Simulation summary

homogeneous gas-phase protolytic reaction between RhF6 and CH3CH2OH producing Rh(CH3CH2O)F5 and HF; ωB97M-V//ωB97X-D3(BJ) (remark: this method missed its lab check on activation energies; spin-contaminated); doublet-path TS enthalpy at 298 K, elementary step 1 of 2, from separated reactants -105.6 kJ mol⁻¹
amorphous In-Ga-Zn oxide (In:Ga:Zn = 2:3:1), In atom (with a share of the trapped electrons; neighbours O at 2.12, 2.25, 2.26 and 2.37 Å; nearest metal Ga at 2.51 Å; 3.59 Å from the defect) at interstitial H (charge -1; as a hydroxyl; nearest metals Zn at 2.3 Å, Zn at 2.4 Å, In at 2.6 Å, Ga at 2.6 Å and Ga at 2.7 Å); LAK on r2SCAN geometries (remark: such values missed their lab check, which had only other elements; a learned potential made the glass; metals trap two of the electrons, and in HSE06 such forms are almost never as stable as charge +1; includes a lasting rearrangement of the glass); quadrupole coupling constant C_Q of ¹¹⁵In -512 MHz; quadrupole asymmetry parameter η 0.66
diamond-cubic Ge (Fd-3m), Al on Ge's site next to C on Ge's site, at the measured lattice, charge -1, C3v symmetry, local vibrational mode: the 3rd highest of 4, 2-fold degenerate; r²SCAN (remark: less sure, as it changed much with one k-point); harmonic vibrational frequency 337 1/cm
a-Al2O3 with 7.2 F/nm², ligand transfer F* + Al(C2H5)3 → C2H5* + AlF(C2H5)2, which hands C2H5 to a top Al atom (originally bonded to 2 O and 2 F), cell area 1.11 nm²; r2SCAN+rVV10 (remark: not checked against measurements; one patch of a glass that a learned potential made; the surface is metastable, as it has a lower form); pre-reaction adsorption energy, negative for a bound state -1.80 eV; ΔEr from isolated reactants to desorbed products -0.28 eV; reaction energy before product desorption, relative to the separated reactants -1.37 eV; product desorption energy 1.09 eV